Crystal	Case	Functional	Remark	Result
In-Ga-Zn oxide (amorphous, 2:1:2 metal atomic ratio)	O atom (bonded to 2 In, 1 Ga and 1 Zn; to 1 In, 1 Ga and 1 Zn without the defect; 3.12 Å from the defect) at an O vacancy holding one H (charge -1; as H on metal; the missing O was bonded to 2 Ga and 1 Zn; nearest metals Zn at 1.7 Å, Ga at 1.8 Å, Ga at 2.6 Å, Zn at 2.9 Å and In at 3.2 Å)	LAK on r²SCAN geometries	such values missed their lab check; a learned potential made the glass; it may ionize in a larger cell; metals trap two of the electrons, and in HSE06 such forms are almost never as stable as charge +1; includes a lasting rearrangement of the glass	quadrupole coupling C_Q of ¹⁷O -2.56 MHz
low-density amorphous InGaZnO4 (5.53 g/cm³)	O atom (bonded to 1 In and 2 Ga at 1.83 to 2.08 Å), defect-free, melt-quenched sample 4	DFT-r2SCAN	such values missed their lab check; a learned potential made the glass	quadrupole coupling C_Q of ¹⁷O 5.62 MHz; field-gradient asymmetry η 0.60